| Crystal | Method | Remark | Energy relative to the C2/c structure [meV/atom] |
|---|---|---|---|
| high quartz (SiO$_{2}$) | PBE+D3(BJ) | doubtful: it includes the strain energy of another functional's geometry | 6.65 |